| Compound | Case | Method | Remark | Energy relative to bulk rutile (P42/mnm) [meV per cation] | Bulk energy difference ΔE (parent crystal minus P42/mnm rutile) [meV per cation] |
|---|---|---|---|---|---|
| a free-standing (010) film of 6 cation layers cut from brookite (Pbca) TiO2 | indexed on a 9.2 × 5.4 × 5.1 Å cell, bare | one-shot HSE06 on r2SCAN+rVV10 orbitals and geometries | not checked against measurements; these methods wrongly put other TiO2 phases below rutile | 179.0 | -42.7 |